Computed values

compound	system	theory	remark	result
Ge(111) surface with each topmost Ge atom bonded to one H atom	etch step (*Ge)GeH2(OH) + HF(g) → *GeH + GeH2F(OH)(g) (HF breaking the last Ge-Ge back bond), in-plane cell area of 1.25 nm²	rev-vdW-DF2//r2SCAN+rVV10	not checked against measurements	adsorption energy of the pre-reaction complex (negative if exothermic) -0.52 eV; net energy change from isolated reactants to isolated products -0.04 eV; energy of the adsorbed products relative to the separated reactants -0.23 eV; desorption energy of the gas-phase product 0.20 eV
amorphous SiO2 with 1.4 free OH per nm²	ligand transfer O* + WOF4 → O-WOF3* + F*, which hands F to a top Si atom (originally bonded to 4 O), 1.45 nm² cell	RPBE//r2SCAN+rVV10	not checked against measurements; one patch of a glass that a learned potential made; the site is in a strained three-membered ring; the surface is metastable, as it has a lower form	adsorption energy of the unreacted molecule (negative = exothermic) 0.32 eV; ΔE<sub>rxn</sub> (separated reactants → product) -1.06 eV; energy of reaction at the most stable site found, referenced to the separated reactants -0.86 eV
β-Si<sub>3</sub>N<sub>4</sub>(10-10) with NH<sub>2</sub> and NH coverages of 4.5 and 4.5 nm⁻²	etch step (*N)3SiF + H2O(g) → (*N)2SiF(OH) + *NH (H2O breaking the Si-N back bond), in-plane cell area of 1.32 nm²	HSE06-D3(BJ)//r2SCAN+rVV10	not checked against measurements	adsorption energy of the pre-reaction complex (negative if exothermic) -0.65 eV; energy of reaction from isolated reactants to product at the most favorable site sampled -0.26 eV
fluorinated α-Al2O3(0001), with 10.2 F per nm²	ligand transfer F* + AlCl(CH3)2 → CH3* + AlFCl(CH3), which hands CH3 to a top Al atom (originally bonded to 2 O and 2 F; already with 1 CH3 in place of as many F), 1.37 nm² cell	ωB97M-V//r2SCAN+rVV10	not checked against measurements; the starting surface has a lower form	adsorption energy of the unreacted molecule (negative = exothermic) -1.68 eV; reaction energy before product desorption, relative to the separated reactants -0.38 eV